First-principles data

Crystal  Space group  Theory  Result
thortveitite-type Mn2P2O7  No. 12  DFT (PBE)  enthalpy of formation -1.95 eV/atom
Na2MnGeS4  I-4  r2SCAN meta-GGA  crystallographic density D_x 2.66 g cm⁻³; formation energy with respect to competing phases 13 meV per atom; cohesive energy per atom 3.65 eV/atom
PtEuSi2  No. 63  r2SCAN meta-GGA  enthalpy of formation -0.94 eV/atom
BeSiF6  No. 148  r2SCAN meta-GGA  volume per atom 9.2 Å³/atom
AlZnSc  No. 63  r2SCAN meta-GGA  theoretical band gap 0.00 eV
Ag7MnO2  No. 166  r2SCAN meta-GGA  largest local moment 2.91 μB; magnetization 0.00 T; Fermi-level spin polarization magnitude 0.0 %; min(E_non-FM) − E_FM -51 meV per magnetic atom
K2Sm3H3S4  P-3m1  r2SCAN meta-GGA  crystallographic density D_x 4.38 g cm⁻³; formation energy with respect to competing phases 14 meV per atom
PrHBr2  P63/mmc  DFT (PBE)  enthalpy of formation -1.54 eV/atom